DFT results

crystal, method, remark, log10 of the doping limit per cm³
Al-doped Ge (10^20.47 cm⁻³) grown at 900 °C, our DFT code (r2SCAN), "in holes, at the solubility limit", 20.84
Ga-doped Si (10^19.78 cm⁻³) grown at 1000 °C, our DFT code (r2SCAN), "in holes, at the solubility limit", 20.25
10^20 cm⁻³ Ga-doped Ge–50 at.% Si grown at a temperature of 700 °C, VASP (PBEsol with hybrid band edges), "in holes, at the solubility limit", 19.88
"4H-SiC:Al ([Al] = 10^19.35 cm⁻³, growth temperature 1250 °C, anion share 1)", VASP (PBEsol with hybrid band edges), "in holes, at the solubility limit", 16.34